Calculated properties

| Crystal | Space group | Theory | Cell volume per atom [Å^3/atom] |
|---|---|---|---|
| hexagonal Na3LiGa4C4 | P-6m2 | MS2 | 15.1 |